Si(100)-(2×1), with one H on each dimer atom, etch step (*Si)2(*SiH)SiF + H2O(g) → (*Si)(*SiH)SiF(OH) + *SiH (H2O breaking the Si-Si back bond), 1.18 nm² cell; r²SCAN+rVV10; zero-point correction to the activation barrier (from the adsorbed state) -0.10 eV; zero-point correction to the transition-state energy (relative to the separated reactants) -0.04 eV; zero-point correction to the adsorption energy before reaction 0.06 eV; zero-point correction to the reaction energy (from the separated reactants to the product) 0.00 eV
hydroxylated α-cristobalite SiO2(101) surface with a single-silanol density of 4.9 OH/nm², etch step (*O)3SiF + FNO(g) → (*O)2SiF2 + *ONO (FNO breaking the Si-O back bond), 1.63 nm² slab cell; r²SCAN+rVV10; zero-point correction to the activation barrier (from the adsorbed state) 0.01 eV; zero-point correction to the transition-state energy (relative to the separated reactants) 0.04 eV; zero-point correction to the adsorption energy before reaction 0.03 eV; zero-point correction to the reaction energy (from the separated reactants to the product) 0.04 eV
clean Ge(001)-(2×1) with a top layer of Si, reaction SiHCl3(g) → SiHCl2* + Cl* (dissociative adsorption; the two halves go to facing atoms of two dimer rows) at whichever two nearby dimer atoms give the lowest path (bare Si and bare Si), in-plane supercell area 2.56 nm²; r²SCAN+rVV10; zero-point correction to the activation barrier (from the adsorbed state) 0.00 eV; zero-point correction to the transition-state energy (relative to the separated reactants) 0.00 eV; zero-point correction to the adsorption energy before reaction 0.01 eV; zero-point correction to the reaction energy (from the separated reactants to the product) 0.02 eV
β-Si3N4(0001) with NH2 and NH coverages of 6.0 and 6.0 nm⁻², etch step (*N)SnF3 + H2O(g) → *NH + SnF3(OH)(g) (H2O breaking the last Sn-N back bond; once the site has reacted with 2 HF; Sn in place of the reacting Si atom; the site also has a dative bond to *NH; the site also has a dative bond to *NH2), A_cell = 1.50 nm²; r²SCAN+rVV10; zero-point correction to the activation barrier (from the adsorbed state) -0.11 eV; zero-point correction to the transition-state energy (relative to the separated reactants) -0.02 eV; zero-point correction to the adsorption energy before reaction 0.09 eV; zero-point correction to the reaction energy (from the separated reactants to the separated products) 0.01 eV
pristine amorphous InGaZnO4, reaction H2 → H* + H* (dissociative adsorption), A_cell = 1.16 nm²; r²SCAN+rVV10 (remark: one patch of a glass that a learned potential made); zero-point correction to the activation barrier (from the adsorbed state) 0.01 eV; zero-point correction to the transition-state energy (relative to the separated reactants) 0.10 eV; zero-point correction to the adsorption energy before reaction 0.09 eV
otherwise unpassivated Ge(001)-(2×1), reaction PH2* → PH* + H* (decomposition of an adsorbed fragment; the group's H moves to a surface Ge atom that is two bonds from its site, and its P atom bonds to a surface Ge atom that is two bonds from its site) at the two atoms of one dimer (Ge-PH2 and Ge-H), in-plane supercell area 2.56 nm²; r²SCAN+rVV10 (remark: a bare dimer is flat rather than buckled in some state); zero-point correction to the activation barrier -0.11 eV; zero-point correction to the reaction energy -0.02 eV